When a substitutional Co impurity at the N site in dititanium nitride [P42/mnm, tetragonal] is calculated with r2SCAN (remark: not checked against measurements), the E_sol(Co) vs. bulk Co and N2 is 6.31 eV.